Calculated properties

Task: estimate the HSE06 ΔSCF on r²SCAN+rVV10 geometries result for a Cl atom (bonded to Si; accepting 2 H bonds from O; one of 2 alike) of intact adsorbed SiH2Cl2 on OH/H₂O-terminated AlN(0001) (3:1, one adsorbate on each top Al atom) (surface coverage 1.00 nm⁻²) (remark: its lab check passed, but had no case like this; the slab has an unscreened polarization field; the surface is metastable, as it has a lower form; the slab's own field lowers the top's lines by roughly 0.55 eV against the substrate's; at best metastable, as a reacted form is lower; a bond of the surface opens).
Answer: Cl 2p3/2 BE (vs. E_vac of the adsorbate-free surface, one-point calibration to experiment) 203.12 eV

Task: estimate the DD-r²SCAN result for C on Al's site next to Ge on Al's site in α-Al2O3 (R-3c) (in its lowest form at each charge) (remark: not checked against measurements).
Answer: charge-state +2 relaxation volume, Fermi level pinned to the valence band edge 2.7 Å^3, relaxation volume for q = +2, E_F at the CBM 18.8 Å^3, strain derivative of the defect formation energy, dE_f/dε, for biaxial tension in the (001) plane, q = +2, E_F at the VBM 215 meV/% and formation energy change per unit tensile strain under [100] uniaxial stress, q = +2, E_F at the valence band maximum 76 meV/%

Q: What does rev-vdW-DF2 give for Al(CH₃)₂ adsorbed on aluminum-terminated Al₃Ti(110) after deposition of 17.1 at./nm² of aluminum (periodic surface cell of 1.4 square nanometres)?
A: The net Bader charge of the adsorbate is 0.03 e, the work function change upon adsorption, ΔΦ is 0.00 eV and the largest harmonic frequency of the adsorbed species is 3011 1/cm.

Task: estimate the r2SCAN result for a Zn atom (bonded to 4 O; 3.78 Å from the defect) at an O vacancy holding two H (charge +2; as one H on metal and a hydroxyl; the missing O was bonded to 3 In; nearest metals In at 2.1 Å, In at 2.1 Å, In at 2.2 Å, In at 3.0 Å and In at 3.5 Å) in amorphous 4:1:1 indium-gallium-zinc oxide (remark: not checked against measurements; a learned potential made the glass; the structure isn't a minimum in HSE06; without the cell's charged background, about 0.2 eV higher per unit of positive charge; with the core hole its sign may differ).
Answer: Zn 1s XPS binding energy shift (initial-state approximation) referenced to the mean of all Zn sites in the defect-free film 0.32 eV and change in the atom's initial-state Zn 1s binding energy on introducing the defect 0.19 eV